Calculated properties

Q: What does r²SCAN+rVV10 give for Bi2SbSe5 (P2/m)?
A: The density is 6.72 g/cm³, the energy above competing phases is 19 meV/atom, the cohesive energy is 3.02 eV/atom and the states at Fermi level is 0.03 per eV per atom.

Task: estimate the r2SCAN result for CoNi3Al4 (Im-3m).
Answer: volume 11.7 Å³/atom